When the (11-20) Ti$_{2}$CAs surface (space group R-3m, rhombohedral) (6.3 Å slab) is calculated with DFT-r2SCAN, the density of states within about 0.2 eV of the Fermi level is 0.487 states/eV per atom.
When the (010) TaTi$_{5}$N$_{6}$ surface (space group C2/m, monoclinic) (4.5 Å slab) is calculated with DFT-r2SCAN, the work function is 3.12 eV.
We ran HSE03 on Y substituting for Nb in Nb2C (space group P-3m1) (1 in 18) and found that its density of states within about 0.4 eV of the Fermi level is 0.403 states/eV per atom.
We ran DFT-r2SCAN on the point defect In$_{\mathrm{Cr}}$ in CrNbN (space group P4/nmm, tetragonal) (1 in every 8 substituted) and found that its density of states within about 0.4 eV of the Fermi level is 0.429 states/eV per atom.
We ran DFT-r2SCAN on the (101) tetragonal silver tantalate surface (6.4 Å slab) and found that its surface energy is 0.77 J/m2.
When Zn$_{5}$PtY$_{6}$ (space group Cmmm, orthorhombic) is calculated with DFT-PBEsol, the bulk modulus is 74 GPa.
When Al$_{5}$TaTi$_{4}$ (space group P2/m, monoclinic) is calculated with HSE12, the density of states within about 0.4 eV of the Fermi level is 0.458 states/eV per atom.
We ran r²SCAN+rVV10 on Co substituting for Sn in 2H-SnS2 (space group P-3m1) (1 in 9) and found that its substitution energy is 1.29 eV.
We ran DFT-HSE06 on the (100) RuCaAsF surface (space group P4/nmm, tetragonal) (8.1 Å slab) and found that its theoretical band gap is 0.00 eV.
When the point defect Ni$_{\mathrm{Si}}$ in ZnAg$_{2}$SiO$_{4}$ (space group Pc, monoclinic) (1 in every 4 substituted) is calculated with AK13, the net spin moment of the cell is 4 μB and the largest spin moment on one atom is 1.916 μB.
We ran HLE17 on CuNiSc (space group I4mm, tetragonal) and found that its density of states within about 0.2 eV of the Fermi level is 0.622 states/eV per atom and its mean Fermi velocity is 3.400 10⁵ m/s.
When the point defect Se$_{\mathrm{As}}$ in Ca$_{3}$AsClBr$_{2}$ (space group P4/mmm, tetragonal) (1 in every 4 substituted) is calculated with DFT-HSE06, the theoretical widest gap near the Fermi level is 2.718 eV and the theoretical gap between filled and empty levels is 0.000 eV.
We ran DFT-r2SCAN on a (010)-oriented slab of Bi$_{4}$In$_{2}$Ba$_{3}$ (thickness ≈ 7 Å, indices referred to the ordered cell, Ga substituted for the outermost In) and found that its electron affinity is 3.02 eV.
When Sc substituting for Zr in Hf4ZrCu (space group P4/mmm) (1 in 4) is calculated with DFT-r2SCAN, the lattice constant a is 3.148 Å, the lattice constant c is 12.47 Å, the mean distance from the doped site to its 12 nearest neighbours is 3.216 Å and the change in volume per atom is 0.215 %.
We ran DFT-HSE06 on the point defect Sb$_{\mathrm{Pb}}$ (next to 1 S and 5 Te) in Pb$_{6}$STe$_{5}$ (space group P-1, triclinic) (1 in every 12 substituted) (remark: doubtful: it includes the strain energy of another functional's geometry) and found that its substitution energy is 1.52 eV.
We ran DFT-PBEsol on Ru$_{2}$WNbTa$_{2}$ (space group Cmmm, orthorhombic) (remark: without LO-TO splitting) and found that its highest zone-center phonon frequency is 240 cm-1.